Simulation summary

YZnIn in Imma, +3% uniaxial strain along [010], other dimensions held | revPBE | density of states N(E) averaged over approximately EF ± 0.2 eV: 0.811 states/eV per atom | elastic strain energy: 6.385 meV per atom | uniaxial stress (tension positive): 2.879 GPa